| Formula | Symmetry | Functional | Volume per atom [Å³ per atom] |
|---|---|---|---|
| Fe3NiB4 | Pmn21 | PBEsol | 7.7 |